- Zn6Cd3Mg3Se8S4 [Cm]: DFT-PBEsol mean electron mass 0.12 electron masses
- Pb2GeSi9C12 [P3m1]: GFN1-xTB (tight binding) mean electron mass 0.50 electron masses
- Hg2Mg3ZnSe6 [P1]: RPBE mean electron mass 0.12 electron masses
- Zn3LiNaTe4 [P-43m]: DFT-PBEsol mean electron mass 0.11 electron masses
- Tl4O3 [P2_1/m], two-dimensional structure, 1-layer slab: DFT (LDA) mean electron mass 0.27 electron masses
- Ge2Se3S [C2]: r2SCAN+D3(BJ) mean electron mass 0.56 electron masses
- ordered AlSb0.8As0.2 [I-4]: DFT-PBE (remark: doubtful) mean electron mass 0.08 electron masses
- InAl3P2Sb2 [Fmm2]: DFT-PBEsol mean electron mass 0.16 electron masses
- TiSi3C4 [P3m1]: DFT (LDA) mean electron mass 0.99 electron masses
- Y2Al3GaN6 [P1]: DFT-PBEsol mean electron mass 0.60 electron masses
- BaAgF3 [Pm-3m]: PW91 (remark: doubtful: the gap is so narrow that the bands may be inverted) mean electron mass 0.43 electron masses
- ordered SnS1.5Se0.5 [Pm], two-dimensional structure, 1-layer slab: r2SCAN+rVV10 (remark: doubtful) mean electron mass 0.35 electron masses
- Pb2Cs2Cl3IBr2 [Pmm2]: DFT (LDA) mean electron mass 0.25 electron masses
- Al4Ga2InScO12 [Pm]: mBJ mean electron mass 0.48 electron masses
- Hg2CdMg2S2Te3 [Cm]: DFT-r2SCAN mean electron mass 0.14 electron masses
- MgCdSn2O6 [Cm]: DFT-PBE mean electron mass 0.23 electron masses
- Sn2Ge2SSe3 [Pm], two-dimensional structure, 1-layer slab: rev-vdW-DF2 (remark: doubtful) mean electron mass 0.45 electron masses
- BiSbSe3 [C2/m], two-dimensional structure, 1-layer slab: revPBE+D3(BJ) mean electron mass 0.18 electron masses
- trigonal selenium: DFT (LDA) (remark: doubtful: the gap is so narrow that the bands may be inverted) mean electron mass 0.06 electron masses
- ordered Ga0.2Al0.8P [I-4]: DFT-PBEsol (remark: doubtful) mean electron mass 0.33 electron masses
- LiLa2TaO6 [P21/c]: DFT-PBEsol mean electron mass 2.16 electron masses
- Pb3S2Se [Immm]: DFT-PBEsol (remark: doubtful: the gap is so narrow that the bands may be inverted) mean electron mass 0.11 electron masses
- AlInO3 [Cc]: RPBE mean electron mass 0.39 electron masses
- Al2RbKGe2O8 [P3]: revPBE+D3(BJ) mean electron mass 0.47 electron masses